Computed values

PBEsol predicts that diffusion of fluorine atoms along the Σ9 coincidence-site-lattice symmetric tilt boundary (221)[1-10] in fcc iridium (remark: the same calculation in r2SCAN missed its lab check) has a Q along [1-10] (formation + migration) of 1.18 eV, a Q along [11-4] (formation + migration) of 3.47 eV, a minimum activation energy over directions, referenced to bulk diffusion of -2.09 eV and a ΔQ + E_seg for the direction of lowest activation energy, with ΔQ = Q_gb − Q_bulk of -3.83 eV.

r2SCAN gives W diffusion along the (10-11)[1-210] symmetric tilt grain boundary in hcp Ru (remark: this method missed its lab check) a Q along [1-210] (formation + migration) of 4.00 eV, a Q along [10-1-2] (formation + migration) of 4.59 eV, a minimum activation energy over directions, referenced to bulk diffusion of -1.27 eV and a ΔQ + E_seg for the direction of lowest activation energy, with ΔQ = Q_gb − Q_bulk of -1.48 eV.